Within r2SCAN+rVV10, hydroxylated monoclinic HfO2(-111), with 2.3 terminal OH and 2.3 bridging OH per nm², after replacing 3.1 OH per nm² by Cl (1.31 nm² cell) (remark: from a provisional projection) is found to have a ⟨ICOHP⟩ of intact Hf–O back bonds, before modification, surface Hf sites taking up 1 added Cl of -4.31 eV and a mean ICOHP of the intact Hf–O back bonds after modification, for surface Hf bonded to 1 added Cl of -4.42 eV. rearranged OH-terminated amorphous SiO<sub>2</sub> after adsorption of 1.4 HF/nm² (1.45 nm² supercell) was studied in r2SCAN+rVV10 (remark: a rebuilt layer, which a real surface needn't reach; from a provisional projection; one patch of a glass that a learned potential made), where its ⟨ICOHP⟩ of intact Si–O back bonds, before modification, surface Si sites taking up 1 added F equals -8.90 eV and its mean ICOHP of the intact Si–O back bonds after modification, for surface Si bonded to 1 added F equals -9.11 eV. the initially bare rutile TiO<sub>2</sub>(110) surface at HBr coverage of 3.5 nm⁻² (1.15 nm² supercell) was studied in r2SCAN+rVV10 (remark: from a provisional projection; sensitive to the slab's thickness), where its ⟨ICOHP⟩ of intact Ti–O back bonds, before modification, surface Ti sites taking up 1 added Br equals -4.71 eV and its mean ICOHP of the intact Ti–O back bonds after modification, for surface Ti bonded to 1 added Br equals -3.95 eV. a previously adsorbate-free noncrystalline InGaZnO<sub>4</sub> surface carrying 3.4 hydrogen adatoms per square nanometer (1.16 nm² supercell) was studied in r2SCAN+rVV10 (remark: a rebuilt layer, which a real surface needn't reach; from a provisional projection; one patch of a glass that a learned potential made), where its ⟨ICOHP⟩ of intact Ga–O back bonds, before modification, surface Ga sites taking up 1 added H equals -5.54 eV and its mean ICOHP of the intact Ga–O back bonds after modification, for surface Ga bonded to 1 added H equals -5.46 eV. a rearranged form of amorphous Ta2O5 with OH, after adsorbing 3.1 HF per nm² (1.27 nm² cell) was studied in r2SCAN+rVV10 (remark: from a provisional projection; one patch of a glass that a learned potential made), where its ⟨ICOHP⟩ of intact Ta–O back bonds, before modification, surface Ta sites taking up 1 added F equals -6.33 eV and its mean ICOHP of the intact Ta–O back bonds after modification, for surface Ta bonded to 1 added F equals -5.99 eV. hydroxylated β-Ga<sub>2</sub>O<sub>3</sub>(010) (terminal OH: 5.8 nm⁻², bridging OH: 5.8 nm⁻²) after 0.7 OH → F substitutions per nm² (1.37 nm² supercell) was studied in r2SCAN+rVV10 (remark: from a provisional projection), where its ⟨ICOHP⟩ of intact Ga–O back bonds, before modification, surface Ga sites taking up 1 added F equals -4.88 eV and its mean ICOHP of the intact Ga–O back bonds after modification, for surface Ga bonded to 1 added F equals -4.86 eV. Within r2SCAN+rVV10, HCl-treated amorphous Al<sub>2</sub>O<sub>3</sub> (bare before treatment, 5.4 HCl/nm² adsorbed) (1.11 nm² supercell) (remark: a rebuilt layer, which a real surface needn't reach; from a provisional projection; one patch of a glass that a learned potential made) is found to have a ⟨ICOHP⟩ of intact Al–O back bonds, before modification, surface Al sites taking up 1 added Cl of -5.84 eV and a mean ICOHP of the intact Al–O back bonds after modification, for surface Al bonded to 1 added Cl of -4.96 eV. Within r2SCAN+rVV10, the initially bare MgO(100) surface at HBr coverage of 8.5 nm⁻² (1.41 nm² supercell) (remark: a rebuilt layer, which a real surface needn't reach; from a provisional projection) is found to have a ⟨ICOHP⟩ of intact Mg–O back bonds, before modification, surface Mg sites taking up 1 added Br of -1.37 eV and a mean ICOHP of the intact Mg–O back bonds after modification, for surface Mg bonded to 1 added Br of -1.29 eV. Within r2SCAN+rVV10, the (-111) surface of monoclinic ZrO<sub>2</sub>, bare at first, then loaded with 10.5 HBr per nm² (1.33 nm² supercell) (remark: a rebuilt layer, which a real surface needn't reach; from a provisional projection) is found to have a ⟨ICOHP⟩ of intact Zr–O back bonds, before modification, surface Zr sites taking up 1 added Br of -4.35 eV and a mean ICOHP of the intact Zr–O back bonds after modification, for surface Zr bonded to 1 added Br of -4.13 eV. Within r2SCAN+rVV10, the La<sub>2</sub>O<sub>3</sub> (0001) facet (hexagonal phase, hydroxylated with OH, rearranged) with Cl in place of OH at an areal density of 10.0 nm⁻² (1.20 nm² supercell) (remark: a rebuilt layer, which a real surface needn't reach; from a provisional projection) is found to have a ⟨ICOHP⟩ of intact La–O back bonds, before modification, surface La sites taking up 3 added Cl of -3.06 eV and a mean ICOHP of the intact La–O back bonds after modification, for surface La bonded to 3 added Cl of -4.70 eV. Within r2SCAN+rVV10, hydroxylated wurtzite ZnO(0001) bearing 5.6 μ-OH per nm², after Br replaced 5.5 OH per nm² (1.08 nm² supercell) (remark: from a provisional projection; the polar slab has an unscreened field) is found to have a ⟨ICOHP⟩ of intact Zn–O back bonds, before modification, surface Zn sites taking up 1 added Br of -1.97 eV and a mean ICOHP of the intact Zn–O back bonds after modification, for surface Zn bonded to 1 added Br of -1.98 eV. hydroxylated bixbyite In<sub>2</sub>O<sub>3</sub>(111), with 3.4 bridging OH per nm², after replacing 2.3 OH per nm² by F (1.78 nm² supercell) was studied in r2SCAN+rVV10 (remark: from a provisional projection), where its ⟨ICOHP⟩ of intact In–O back bonds, before modification, surface In sites taking up 1 added F equals -3.46 eV and its mean ICOHP of the intact In–O back bonds after modification, for surface In bonded to 1 added F equals -3.50 eV. Within r2SCAN+rVV10, hydroxylated rutile SnO2(110), with 4.7 terminal OH and 4.7 bridging OH per nm², after adsorbing 6.2 HF per nm² (1.29 nm² supercell) (remark: from a provisional projection; sensitive to the slab's thickness) is found to have a ⟨ICOHP⟩ of intact Sn–O back bonds, before modification, surface Sn sites taking up 1 added F of -4.54 eV and a mean ICOHP of the intact Sn–O back bonds after modification, for surface Sn bonded to 1 added F of -4.64 eV. the initially bare bixbyite Y<sub>2</sub>O<sub>3</sub>(111) surface at an adsorbed HCl coverage of 1.5 nm⁻² (1.94 nm² supercell) was studied in r2SCAN+rVV10 (remark: from a provisional projection), where its ⟨ICOHP⟩ of intact Y–O back bonds, before modification, surface Y sites taking up 1 added Cl equals -4.04 eV and its mean ICOHP of the intact Y–O back bonds after modification, for surface Y bonded to 1 added Cl equals -3.72 eV.